Computed values

According to the Bethe-Salpeter equation for an X-ray absorption spectrum (on r2SCAN's bands), Cd3(AsO4)2 (P21/c) (remark: at one of O's 8 sites) has a Bethe–Salpeter O 1s photoabsorption cross section at the lowest-energy peak of 1.96 Mb.
According to the Bethe-Salpeter equation for an X-ray absorption spectrum (on r2SCAN's bands), B-type Ho2O3 (remark: at one of O's 5 sites) has a Bethe–Salpeter O 1s photoabsorption cross section at the lowest-energy peak of 1.82 Mb.
At the the Bethe-Salpeter equation for an X-ray absorption spectrum (on r2SCAN's bands) level, Mg4ZnO5 (I4/m, no. 87) (remark: at one of O's 2 sites) shows a Bethe–Salpeter O 1s photoabsorption cross section at the lowest-energy peak of 0.79 Mb.
At the the Bethe-Salpeter equation for an X-ray absorption spectrum (on r2SCAN's bands) level, hexagonal YGaO3 (P6_3cm, no. 185) (remark: at one of O's 4 sites) shows a Bethe–Salpeter O 1s photoabsorption cross section at the lowest-energy peak of 1.65 Mb.
According to the Bethe-Salpeter equation for an X-ray absorption spectrum (on r2SCAN's bands), Sc3AlO6 (R-3, no. 148) has a Bethe–Salpeter O 1s photoabsorption cross section at the lowest-energy peak of 1.60 Mb.
At the the Bethe-Salpeter equation for an X-ray absorption spectrum (on r2SCAN's bands) level, Ca2Sn3O8 (C2/m) (remark: at one of O's 3 sites) shows a Bethe–Salpeter O 1s photoabsorption cross section at the lowest-energy peak of 1.50 Mb.
According to the Bethe-Salpeter equation for an X-ray absorption spectrum (on r2SCAN's bands), zircon-type DyVO4 has a Bethe–Salpeter O 1s photoabsorption cross section at the lowest-energy peak of 2.03 Mb.
At the the Bethe-Salpeter equation for an X-ray absorption spectrum (on r2SCAN's bands) level, orthorhombic Y2TiO5 (element: O, site: O2) (remark: at one of O's 5 sites) shows a Bethe–Salpeter O 1s photoabsorption cross section at the lowest-energy peak of 1.30 Mb.
At the the Bethe-Salpeter equation for an X-ray absorption spectrum (on r2SCAN's bands) level, SrSeO4 (P21/c) (remark: at one of O's 4 sites) shows a Bethe–Salpeter O 1s photoabsorption cross section at the lowest-energy peak of 3.19 Mb.
According to the Bethe-Salpeter equation for an X-ray absorption spectrum (on r2SCAN's bands), Ba2NdAlO5 (P21) (remark: at one of O's 5 sites) has a Bethe–Salpeter O 1s photoabsorption cross section at the lowest-energy peak of 1.62 Mb.